Computed values

crystal & space group & system & method & remark & result \\
\hline
surface reaction H₂O₂_ads → OOH_ads + H_ads on Mo(110) with 1.8 × 10¹⁴ cm⁻² of preadsorbed CH₂CHCHCH₂ & - & slab cell with a surface area of 1.12 nm² & r2SCAN+rVV10//rev-vdW-DF2 & the same calculation in rev-vdW-DF2 missed its lab check on clean surfaces' barriers; the layer has a lower arrangement that the search missed; only an estimate, as no saddle converged; a reactant or product has no intact minimum & ETS relative to the gas-phase reactant -0.58 eV \\
adlayer of hfac on Ir(100) & - & 1.86 nm² cell, hfac: hexafluoroacetylacetonate & rev-vdW-DF2 & a forced packing, past saturation & work function Φ at 3.2 nm⁻² 6.52 eV; Bader net charge per adsorbed species (mean) at 3.2/nm² -0.74 e; work function Φ at 3.8 nm⁻² 6.43 eV; Bader net charge per adsorbed species (mean) at 3.8/nm² -0.75 e \\
Ni₃Si (nickel silicide) & Pm-3m & L1_2 phase, under uniaxial tensile stress along [111] & r2SCAN & past the first instability in r2SCAN & minimum eigenvalue of the acoustic tensor at 10% tensile strain 34.1 GPa; minimum eigenvalue of the acoustic tensor at 17.5% tensile strain 4.0 GPa \\
Pd at the fcc Cu Σ27(115)[1-10] symmetric tilt grain boundary & - & one segregated atom for every 1.00 nm² of boundary & PBEsol & the same calculation in r2SCAN missed its lab check & E_seg at the most favorable segregation site, relative to a substitutional site in bulk Cu (negative if bound) -0.30 eV \\
c-BN & - & magnesium-magnesium pair (Mg_B–Mg_B), q = -1, S = 1/2, approximately C_2v symmetry & r2SCAN on HSE06 geometries & - & total boron spin population -0.03 electrons; total magnesium spin population 0.03 electrons; total nitrogen spin population 1.00 electrons \\
Ga3AlP4 & P-43m & N on P's site, an ordered alloy & DD-RSH-CAM & - & minimum N–Al interatomic distance in charge state 0 1.95 Å; displacement of N from the lattice site in charge state 0 0.04 Å \\
In-O bond breaking by aqueous H₂O₂ in the In(OH)₂(H₂O)-OSi(OH)₃ cluster model of In silicate without splitting the etchant's O-O bond & - & microsolvated by 3 extra waters, 1 mol/L etchant, metal binds the entering ligand first & ωB97M-V/SMD//B3LYP-D4 & this method missed its lab check; the change with temperature is unreliable; a structure keeps a stray imaginary mode; the metal has fewer neighbors than in many solids, so may react far more easily than its film; the metal may hold too few waters; ωB97M-V's barriers on metals are below measured ones; forms with a further bridge, which can be much lower, were left out & ΔG‡ at 80 °C (maximum rise in G from the reactants or any prior minimum) 43.8 kJ/mol; lg(k/s⁻¹) per bond from Eyring theory at 80 °C and c(etchant) = 1 mol/L 6.4 \\
In-Ga-Zn oxide (amorphous, 10:1:1 metal atomic ratio) & - & In atom (bonded to 5 O; 3.65 Å from the defect) at an O vacancy with one H 3.3 Å away (charge -1; as H on metal; the missing O was bonded to 2 Ga and 1 Zn; the metals nearest to the vacant site are Ga at 1.6 Å, In at 2.0 Å, Ga at 2.2 Å, Zn at 3.3 Å and In at 3.7 Å) & LAK on r2SCAN geometries & such values missed their lab check, which had only other elements; a learned potential made the glass; it may ionize in a larger cell; metals trap two of the electrons, and in HSE06 such forms are almost never as stable as charge +1; includes a lasting rearrangement of the glass & ¹¹⁵In C_Q 296 MHz \\
Rh(acac)(CO)₂_ad → Rh(CH₃C(O)CHC(CH₂)O)(CO)₂_ad + H_ad on rhodium (111) bearing 11.4 preadsorbed Al per nm² & - & 1.57 nm² cell, acac: acetylacetonate & harmonic transition-state theory on r2SCAN+rVV10//rev-vdW-DF2 & the same calculation in rev-vdW-DF2 missed its lab check on clean surfaces' barriers; the surface itself rearranges; a bond is so stretched that an adsorbate may be little more than its pieces; it may split as it lands; the layer has a lower arrangement that the search missed; the search may have missed a lower arrangement of the layer; the slab's lower magnetic state isn't used; may be too fast, as any rise to the separated fragments isn't counted; further bonds break past the saddle & log10 of the forward rate constant in s⁻¹ at 200 °C 0.4; log10 of the forward rate constant in s⁻¹ at 300 °C 2.6; log10 of the forward rate constant in s⁻¹ at 400 °C 4.2 \\
hydroxylated monoclinic ZrO₂(-111) surface bearing 4.5 bridging OH per nm² & - & reaction O-H* + Sn(NMe2)4 → O-Sn(NMe2)3* + HNMe2 (first ligand exchange), A_cell = 1.33 nm² & HSE06-D3(BJ)//r2SCAN+rVV10 & - & theoretical initial band gap Eg of the thin slab with its surface states 5.54 eV; slab HOMO energy vs. vacuum before reaction -7.23 eV; slab LUMO energy relative to vacuum before the reaction step -1.69 eV; theoretical band gap of the thin slab at the transition state (surface states included) 3.85 eV; theoretical band gap of the thin slab after the reaction step (surface states included, any gas-phase product removed) 4.39 eV; E_HOMO − E_vac of the slab after the reaction step with any gaseous product removed -5.85 eV \\
hexagonal La2O3 & P-3m1 & Hf on La's site next to a vacancy of La, in its lowest form at each charge & r2SCAN & the supercell may bias an open shell's anisotropy; not checked against measurements & lowest of the three principal elastic dipole components, charge -3, Fermi level pinned to the VBM (positive = lattice dilation) -1.4 eV; P2 (principal elastic dipole components ordered P1 ≤ P2 ≤ P3, positive = expansive), q = -3, EF = E_VBM 8.2 eV; maximum principal elastic dipole, charge -3, EF − E_VBM = 0 (positive for expansion) 9.5 eV \\
aqueous cleavage of the Si-O bond of Si(OH)2-O in the ring Si(OH)2O(Si(OH)2O) (a cluster model of strained SiO2) by H3PO4 & - & associative pathway, 3 additional explicit waters, etchant concentration 1 mol/L & PBE0-D3(BJ)/SMD//B3LYP-D4 & this method missed its lab check & free-energy difference at 25 °C (first intermediate, an adduct, minus separated reactants) -5.7 kJ/mol \\
F-terminated β-Ga₂O₃(010) (11.6 F/nm²) & - & ligand transfer F* + AlCl(CH3)2 → Cl* + AlF(CH3)2, which hands Cl to a top Ga atom (originally bonded to 3 F and 2 O), 1.37 nm² slab cell & rev-vdW-DF2//r2SCAN+rVV10 & not checked against measurements; the surface is metastable, as it has a lower form & energy of the most strongly bound state found relative to the separated reactants -2.74 eV \\
4H-SiC & P63mc & S on C's site next to a vacancy of Si, 4H polytype, charge -1, spin 1/2, on the hexagonal site of C and the quasi-cubic site of Si, about C1 symmetry, nucleus: C with 3 Si at 1.79 Å, 3.41 Å from the atom with the most spin & HSE06 & - & ¹³C hyperfine tensor eigenvalue with the smallest absolute value 4.35 MHz; intermediate-magnitude principal value of the ¹³C hyperfine tensor 4.40 MHz; largest-magnitude principal value of the ¹³C hyperfine tensor 14.5 MHz; core contribution to A_iso(¹³C) -3.44 MHz \\
pristine (010) facet of Pnma NiSi (smallest lattice constant b) & - & C atom (bonded to H and 2 C, and to Ni of the surface; one of 2 alike) of intact adsorbed pyridine, surface concentration Γ = 0.89 nm⁻² & PBEsol ΔSCF on r2SCAN+rVV10 geometries & not checked against measurements; the thin slab distorts; the surface is metastable, as it has a lower form & core-level C 1s binding-energy shift (relative to C bonded to H and 2 C in gaseous pyridine, a mean over 2 such atoms, after adding the adsorbate-free surface's work function) -1.61 eV \\
As substituting for Si at the coincidence interface of C54 TiSi2(001) with N-terminated wurtzite AlN(000-1) & - & substituting for Si 2.8 Å from the interface plane, one solute atom per 0.79 nm², matched at 4:9 surface cells, rotated by 0.1°, AlN strained by 2.5% and 1.9%, with a the shortest axis and c the longest & r2SCAN & not checked against measurements; an idealized interface, with no sites tried inside the AlN & E_seg relative to a substitutional site in bulk TiSi₂ (negative if bound) -0.12 eV \\
rhombohedral Bi₂Se₃ & - & interstitial platinum (Ptᵢ) & r2SCAN+rVV10 & - & Bader charge on Pt for defect charge state q = +4 0.23 e; Bader charge on Pt for defect charge state q = +3 0.19 e; Bader charge on Pt for defect charge state q = 0 -0.28 e \\
hydroxylated α-Al₂O₃(0001) slab bearing 15.3 bridging OH per square nanometer of surface & - & band of the symmetric Al-O stretch of OH bonded to two Al (one mode per cell) at the reacting site after the step O-H* + (O)2HfCl2* → (O)3HfCl* + HCl (earlier: HfCl4 binds at O-H and loses Cl as HCl, then the grafted group loses Cl as HCl to another O-H), 1.4 nm² per periodic cell & PBEsol & not checked against measurements; the product may have lower forms; less sure, as it couples to atoms that were held & integrated IR absorption intensity per cell, polarised along the surface normal 9.2 km/mol \\
aqueous cleavage of the Si-O bond of Si(OH)3-OC2H5 (a cluster model of deposited SiO2) by water & - & +3 explicit H2O, pure H2O, associative & LC-ωPBE-D3(BJ)/SMD//B3LYP-D4 & this method missed its lab check & G_rel of the reactant complex (RC) at 25 °C, with the infinitely separated reactants set to zero 10.5 kJ/mol; G(TS1) − G(separated reactants) for Si–O formation at 25 °C 66.2 kJ/mol; free-energy difference at 25 °C (first intermediate, an adduct, minus separated reactants) 63.2 kJ/mol; ΔG(IM2) relative to isolated reactants (adduct, T = 25 °C) 93.7 kJ/mol; ΔG(INT3, adduct) vs. separated reactants at 25 °C 59.0 kJ/mol; product-complex free energy at 25 °C, referenced to the free reactants 10.7 kJ/mol \\
diamond(100)-(2×1), with one H on each dimer atom & - & etch step (*C)2(*CH)CH + CH3(g) → (*C)2(*CH)C• + CH4(g) (CH3• taking H), 1.01 nm² cell & r2SCAN+rVV10 & - & change in outward dipole moment per cell from the initial surface to the transition state -0.09 e Å; change in outward dipole moment per cell after the reaction step and removal of any gaseous product, relative to the surface before the step -0.08 e Å \\
rutile O₂Sn & P4₂/mnm & oxygen-site sulfur (S_O), charge state 0, orientational average & HSE06 (partly with r2SCAN force constants) + T-matrix and Boltzmann transport & the same calculation in r2SCAN missed its lab check & κph (T = 300 K, n_def = 1 × 10¹⁷ cm⁻³) 47.7 W/m-K; kL (300 K, defect conc. 1e18 cm⁻³) 47.5 W/m-K; phononic thermal conductivity at 300 K with 1 × 10¹⁹ defects per cubic centimetre 46.0 W/m-K; phonon thermal conductivity at 300 K and a defect density of 1 × 10²⁰ cm⁻³ 36.8 W/m-K; κ_lat(300 K) at a defect concentration of 1×10²¹ cm⁻³ 19.0 W/m-K \\
hydroxylated monoclinic-phase HfO₂(-111) at 2.3 terminal plus 2.3 bridging OH per nm² & - & reaction O-H* + GeF4 → O-GeF3* + HF (first ligand exchange), A_cell = 1.31 nm² & HSE06-D3(BJ)//r2SCAN+rVV10 & r2SCAN+rVV10 missed its lab check on barriers & ETS relative to the separated reactants -1.83 eV; reverse barrier from the adsorbed products 0.68 eV \\
amorphous C₉₆H₅₄ (a-C:H, [H] = 36 at.%) & - & reaction C=C + HCl → C(Cl)-CH of one molecule with one C=C bond, at one 1.32 Å bond picked as typical, with the attacked C bonded to 3 C, and the double bond's other C to 1 H and 2 C at angles of 117° and 122° to the bond & PBE0-D3(BJ) on r2SCAN+rVV10 geometries & the same calculation in r2SCAN+rVV10 missed its lab check on reaction energies; the glass is a bond-switching model & ΔE_rxn (vs. free molecule + empty glass, negative = favourable) 0.40 eV \\
In-Ga-Zn oxide (amorphous, 1:1:4 metal atomic ratio) & - & O atom (bonded to 1 Ga and 2 Zn; to 1 Ga and 3 Zn without the defect; 3.80 Å from the defect) at interstitial H (charge -1; as a hydroxyl; nearest metals Zn at 2.5 Å, Zn at 2.5 Å, In at 2.7 Å, Zn at 2.7 Å and Zn at 2.8 Å) & HSE06 on r2SCAN geometries & such values missed their lab check; a learned potential made the glass; metals trap two of the electrons, and in HSE06 such forms are almost never as stable as charge +1; includes a lasting rearrangement of the glass & C_Q(¹⁷O) -4.79 MHz \\
the gas-phase ion-pair formation e⁻ + Cr(CO)5(CNMe) → Cr(CO)5⁺ + CNMe⁻ (as loosely held pieces) + e⁻ & - & CNMe: methyl isocyanide & r2SCAN-D4//ωB97X-D3(BJ) & not checked against measurements; the double hybrid and the other functionals disagree; a ground state's spin is unsure & 0 K thermochemical limit for the reaction 10.54 eV \\
hydroxylated α-cristobalite SiO₂(101) (single silanols, 4.9 OH/nm²) & - & band of the Hf-Cl stretch of Cl bonded to Hf (one mode per cell) at the reacting site after the step Zn-O-H* + HfCl4 → Zn-O-HfCl3* + HCl (earlier: ZnMe2 binds at O-H and loses Me as CH4, then H2O replaces the grafted group's Me with OH, releasing CH4), 1.6 nm² per periodic cell & PBEsol & not checked against measurements; the product may have lower forms; less sure, as it couples to atoms that were held & integrated IR absorption intensity per cell, polarised along the surface normal 0.8 km/mol \\
initially bare α-MoO3(010), after adsorbing 10.8 HBr per nm² & - & reaction HBr(g) → HBr(surface, split or whole), 1.29 nm² cell & rev-vdW-DF2//r2SCAN+rVV10 & not checked against measurements; a rebuilt layer, which a real surface needn't reach; the slab may be too thin & mean energy change of the reaction on going from zero to this coverage -0.43 eV; average reaction energy from 7.0 per nm² to this coverage -0.32 eV \\
layered hexagonal (held flat) Al0.67Sc0.33N with Mg on 4.17% of the cation sites and Ti on 4.17% of the cation sites & - & stress-free, one quasi-random Al28Sc16Ti2Mg2N48 cell & LDA & not checked against measurements & a lattice parameter 3.426 Å; unit-cell parameter c 4.236 Å \\
2H-WS2 & P63/mmc & Ta on W's site next to interstitial H, 2H polytype, at the measured lattice, charge 0, C2v symmetry, local vibrational mode: the 2nd highest of 4 & PBEsol & - & harmonic wavenumber 1592 cm^-1 \\
migration of the S atom from a deeper site toward the Si-terminated (011) surface of PtSi & - & axis order b < a < c, 1.3 nm⁻² of S, most stable site (depth ≤ 2.37 Å) to most stable surface site & rev-vdW-DF2 & not checked against measurements; a host atom moved far off its site; metastable, as a structure with a displaced host atom lies lower; the saddle leads to a state with a displaced host atom & overall activation energy (no ZPE) 0.06 eV; ZPE correction to Ea -0.02 eV; attempt frequency ν0 (T = 300 °C) 7.7e+12 s⁻¹ \\
gas-phase abstraction pathway from Nb(CH₃O)₅ + NH₂ to Nb(CH₃O)₄(HCHO) + NH₃ & - & - & PW6B95-D3(BJ)//ωB97X-D3(BJ) & the same calculation in ωB97M-V missed its lab check on activation energies & enthalpy of the doublet transition state relative to the separated reactants at 298 K -27.7 kJ/mol \\
interstitially incorporated Ir in amorphous SrTiO₃ & - & EF halfway between the valence and conduction band edges & r2SCAN+rVV10 on r2SCAN geometries & not checked against measurements; a learned potential made the glass & equilibrium charge state 1 e \\